* amorphous InGaZnO4 of low density (5.53 g/cm³), O atom (neighbours Ga at 1.93 Å (which has 4 O), Zn at 2.01 Å (4 O), Zn at 2.08 Å (4 O), In at 2.18 Å (5 O); 2.56 Å from the defect) at an O vacancy holding two H (charge 0; as two H on metals; the missing O was bonded to 3 In and 1 Ga; nearest metals Ga at 1.9 Å, In at 2.3 Å, In at 2.4 Å, In at 2.8 Å and In at 3.6 Å): HSE06 ΔSCF on r2SCAN geometries (remark: not checked against measurements; a learned potential made the glass; includes a lasting rearrangement of the glass) ΔBE(O 1s) relative to the O mean in the defect-free film -0.35 eV